* LuGaN2 [P3m1]: HSEsol mean atomic volume 12.6 A^3/atom
* NSe2Br3 [P21/m]: r2SCAN+D4 ΔE_f 0.19 eV atom⁻¹